Crystal	Space group	Method	Volume [Å^3/atom]
trigonal ordered W1.5Mo0.5SiC3	P3m1	MACE-MPA-0 (machine-learned potential)	12